crystal & space group & system & functional & electronic part of the relative permittivity at the IPA level with spin-orbit effects \\
\hline
Pb(SCN)Cl & P-1 & gap: HSE06, wavelength: 589, thickness: 500 & PBE with spin-orbit coupling, by independent particles and with the shift to HSE06's gap & 5.20 \\